ScSiSe<sub>3</sub> (R-3) by r²SCAN+rVV10 -> root mean square atomic displacement (Sc, ∥ c, 298 K) 0.126 Å, square root of the mean-square displacement (MSD) of Sc along an axis normal to c at 298 K 0.090 Å, root mean square atomic displacement (Si, ∥ c, 298 K) 0.109 Å, square root of the mean-square displacement (MSD) of Si along an axis normal to c at 298 K 0.091 Å, root mean square atomic displacement (Se, ∥ c, 298 K) 0.115 Å, square root of the mean-square displacement (MSD) of Se along an axis normal to c at 298 K 0.094 Å
ordered MgSnAs<sub>0.5</sub>P<sub>1.5</sub> (C2) by r²SCAN+rVV10 and r²SCAN (remark: signs depend on the cell's orientation) -> piezoelectric strain constant d14 2.1 pC/N, piezoelectric strain constant d16 -3.1 pC/N, piezoelectric strain constant d21 -1.1 pC/N, piezoelectric strain constant d22 -0.7 pC/N, piezoelectric strain constant d23 1.8 pC/N, piezoelectric strain constant d25 1.5 pC/N
ytterbium orthovanadate (I4<sub>1</sub>/amd), 600 K by r2SCAN -> grain-interior phonon thermal conductivity parallel to a at 100 nm grain size 2.1 W/(m·K), b-axis κ<sub>ph</sub> within one 100 nm crystallite 2.1 W/(m·K), c-axis κ<sub>ph</sub> within one 100 nm crystallite 2.8 W/(m·K)
ordered ZnSe<sub>0.2</sub>S<sub>0.8</sub> (I-4m2) by r2SCAN -> highest longitudinal piezoelectric constant e 0.11 C/m2, maximum d<sub>33</sub> over all directions 1.2 pC/N, maximum piezoelectric strain constant in shear 2.0 pC/N, magnitude of d<sub>h</sub> 0.0 pC/N, maximum longitudinal g coefficient 15.1 mV m/N, largest electromechanical coupling k_t² 0.1 %
lanthanum vanadate (P4/nbm), electrons in the conduction band by HSE06 + SOC -> thermopower at 900 K for a doping level of 1e+18 cm⁻³ -716 μV/K, thermopower at 900 K for a doping level of 1e+19 cm⁻³ -518 μV/K, thermopower at 900 K for a doping level of 1e+20 cm⁻³ -326 μV/K, thermopower at 900 K for a doping level of 1e+21 cm⁻³ -164 μV/K
ordered Sr<sub>0.5</sub>Ca<sub>0.5</sub>Se (R-3m), 600 K by r²SCAN+rVV10 -> cubic anharmonic force as a percentage of the harmonic force at classical thermal displacements 26, % of heat-carrying phonon scattering from 4ph processes 21, percentage contribution of tunneling to thermal conductivity 3
TlErS<sub>2</sub> (R-3m), 300 K by r²SCAN+rVV10 -> κ<sub>L</sub> 2.0 W/(m·K), isotope-pure lattice thermal conductivity (LTC) 2.0 W/(m·K), κ<sub>lat</sub> (grain size 100 nm) 1.6 W/(m·K), lattice thermal diffusivity (D<sub>lat</sub>) 1.3 mm²/s, heat capacity at constant volume (C<sub>v</sub>) 1.56 MJ/(m³ K), heat-capacity-weighted anharmonic phonon linewidth as a percentage of frequency 3.9
ScAgGe (P-62m), p-type conduction by HSE06 + SOC -> thermopower at 900 K for a doping level of 1e+18 cm⁻³ 7 μV/K, thermopower at 900 K for a doping level of 1e+19 cm⁻³ 7 μV/K, thermopower at 900 K for a doping level of 1e+20 cm⁻³ 14 μV/K, thermopower at 900 K for a doping level of 1e+21 cm⁻³ 58 μV/K
CoGa<sub>3</sub> (P4<sub>2</sub>/mnm), p-type conduction by r²SCAN + SOC (remark: The undoped crystal's own electrons and holes change the coefficient by 10 μV/K or more up to 10²¹ per cm³ at 300 K, up to 10²¹ at 600 K and up to 10²¹ at 900 K, and the second set's often at heavier doping and lower temperature too. Those values, of which some even have their sign reversed, hang on the overlap, and on giving electrons and holes the same relaxation time) -> thermopower at room temperature for a doping level of 1e+18 cm⁻³ -6 μV/K, thermopower at room temperature for a doping level of 1e+19 cm⁻³ -6 μV/K, thermopower at room temperature for a doping level of 1e+20 cm⁻³ -6 μV/K, thermopower at room temperature for a doping level of 1e+21 cm⁻³ -8 μV/K
ordered Ba<sub>1.5</sub>Sr<sub>0.5</sub>YSbO<sub>6</sub> (R3), p-type conduction by r²SCAN + SOC -> thermopower at 600 K for a doping level of 1e+18 cm⁻³ 807 μV/K, thermopower at 600 K for a doping level of 1e+19 cm⁻³ 609 μV/K, thermopower at 600 K for a doping level of 1e+20 cm⁻³ 410 μV/K, thermopower at 600 K for a doping level of 1e+21 cm⁻³ 212 μV/K
InOCl (Pmmn), at 600 K by r²SCAN+rVV10 -> cutoff frequency for 50% of the phonon heat transport in 100 nm grains 79 cm⁻¹, cutoff frequency for 90% of the phonon heat transport in 100 nm grains 370 cm⁻¹
Ga(SO<sub>4</sub>)F (C2/c), 600 K by r2SCAN -> κ<sub>ph</sub> ∥ a 3.0 W/(m·K), κ<sub>L</sub>,b 1.5 W/(m·K), c-axis lattice thermal conductivity 2.6 W/(m·K)
RbKS (Pnma), electrons in the conduction band by r²SCAN + SOC -> thermopower at 900 K for a doping level of 1e+18 cm⁻³ -493 μV/K, thermopower at 900 K for a doping level of 1e+19 cm⁻³ -297 μV/K, thermopower at 900 K for a doping level of 1e+20 cm⁻³ -124 μV/K
TlBS2 (R-3m), at 300 K by r2SCAN -> frequency at 50% cumulative lattice thermal conductivity 66 cm⁻¹, frequency at 90% cumulative lattice thermal conductivity 304 cm⁻¹
Ba<sub>2</sub>GeP<sub>2</sub> (P2<sub>1</sub>/c) by HSE06 + SOC -> intrinsic carrier concentration n<sub>i</sub> at T = 600 K 1.3e+16 cm^-3, intrinsic carrier concentration n<sub>i</sub> at T = 900 K 5.7e+17 cm^-3
Zn2Sn2SbAs3 (C2) by HSE06 + SOC -> σ/τ (undoped, best-conducting axis, 300 K) 0.00011 ×10¹⁸ per Ω m s, σ/τ (undoped, best-conducting axis, 600 K) 0.027 ×10¹⁸ per Ω m s, σ/τ (undoped, best-conducting axis, 900 K) 0.22 ×10¹⁸ per Ω m s, undoped σ/τ along the second-best conducting axis at room temperature 7.8e-05 ×10¹⁸ per Ω m s, undoped σ/τ along the second-best conducting axis at 600 K 0.022 ×10¹⁸ per Ω m s, undoped σ/τ along the second-best conducting axis at 900 K 0.18 ×10¹⁸ per Ω m s